In3Rh4Y in P4/mmm, No. 123 by DFT-r2SCAN => mean Bader basin volume (Y) 13.2 Å³, mean Bader basin volume (Rh) 19.2 Å³, mean Bader basin volume (In) 15.8 Å³
SnAlAu2 in P21/m, No. 11 by DFT-r2SCAN => interband ε2 (0.5 eV) 104, interband ε2 (0.75 eV) 84, interband ε2 (1 eV) 65, interband ε2 (1.25 eV) 48, interband ε2 (1.5 eV) 39, interband ε2 (2 eV) 25
CuCa2TeO6 in P21/c, No. 14 by DFT-HSE06 => theoretical band gap 3.15 eV
ZrNa2SiO5 in P21/c, No. 14 by DFT-HSE06 => theoretical least direct gap 5.74 eV, theoretical band gap with spin-orbit coupling 5.74 eV